First-principles data

1. the gas-phase dissociative ionization e⁻ + SbCl3(PMe3) → SbCl2(PMe3) + Cl⁺ + 2 e⁻: CCSD(T)//ωB97X-D3(BJ) (remark: not checked against measurements) thermochemical threshold energy at 0 K 16.19 eV
2. the gas-phase dissociative ionization e⁻ + Mn(OH)(Me-amd) → Mn(Me-amd) + OH⁺ + 2 e⁻, Me-amd: N,N'-dimethylacetamidinato: r²SCAN-D4//ωB97X-D3(BJ) (remark: not checked against measurements) thermochemical threshold energy at 0 K 17.30 eV
3. gas-phase electron-impact dissociative ionization e + Nb(CF<sub>3</sub>)Cl<sub>4</sub> → NbCl<sub>4</sub>⁺ + CF<sub>3</sub> + 2e: B2GP-PLYP-D3(BJ)//ωB97X-D3(BJ) (remark: not checked against measurements) thermochemical threshold energy at 0 K 9.16 eV
4. gas-phase dissociative ionization e⁻ + TiPh(OMe)3 → Ti(OMe)3 + Ph⁺ + 2 e⁻: PBE0-D3(BJ)//ωB97X-D3(BJ) (remark: not checked against measurements) thermochemical threshold energy at 0 K 11.02 eV
5. gas-phase dissociative ionization e⁻ + AsH(NEt2)2 → As(NEt2)2⁺ + H + 2 e⁻: r²SCAN-D4//ωB97X-D3(BJ) (remark: not checked against measurements) thermochemical threshold energy at 0 K 8.30 eV
6. appearance of Cl⁺ from gaseous NbCl<sub>5</sub>(NH<sub>3</sub>) under electron impact (co-products: NbCl<sub>4</sub>(NH<sub>3</sub>) + 2 e⁻): CCSD(T)//ωB97X-D3(BJ) (remark: not checked against measurements) thermochemical threshold energy at 0 K 15.88 eV
7. gas-phase dissociative ionization e⁻ + GaF3(OMe2) → GaF3⁺ + Me2O + 2 e⁻: CCSD(T)//ωB97X-D3(BJ) (remark: not checked against measurements) thermochemical threshold energy at 0 K 15.55 eV
8. the gas-phase ion-pair formation e⁻ + Sn(Me-amd)2 → Sn(Me-amd)⁺ + Me-amd⁻ + e⁻, Me-amd: N,N'-dimethylacetamidinato: ωB97M-V//ωB97X-D3(BJ) (remark: not checked against measurements) thermochemical threshold energy at 0 K 7.05 eV
9. the gas-phase ion-pair formation e⁻ + SiMe3(NMe2) → SiMe3⁻ + NMe2⁺ (rearranged) + e⁻: B2GP-PLYP-D3(BJ)//ωB97X-D3(BJ) (remark: not checked against measurements) thermochemical threshold energy at 0 K 9.00 eV
10. gas-phase electron-impact dissociative ionization e + TiCl<sub>3</sub>(OAc) → TiCl<sub>3</sub>⁺ + OAc + 2e: CCSD(T)//ωB97X-D3(BJ) (remark: not checked against measurements; some of this molecule's thresholds have a large triples correction) thermochemical threshold energy at 0 K 13.18 eV
11. the gas-phase dissociative ionization e⁻ + Ge(allyl)2 → Ge(allyl) + allyl⁺ + 2 e⁻: CCSD(T)//ωB97X-D3(BJ) (remark: not checked against measurements) thermochemical threshold energy at 0 K 10.20 eV
12. the gas-phase dissociative ionization e⁻ + Si(OMe)3(Me-amd) → Si(OMe)3 + Me-amd⁺ (rearranged) + 2 e⁻, Me-amd: N,N'-dimethylacetamidinato: PBE0-D3(BJ)//ωB97X-D3(BJ) (remark: not checked against measurements) thermochemical threshold energy at 0 K 12.39 eV